First-principles data

formula	system	method	interatomic distance of the newly created H-As bond in the reaction product [Å]
otherwise clean (110)-oriented AlAs surface	reaction C2H5* → H* + C2H4(g) (β-hydride elimination; the group's β H atom goes to a surface As atom that is bonded to its site) at two bonded surface atoms (Al-C2H5 and bare As), 1.36 nm² slab cell	r²SCAN+rVV10	1.51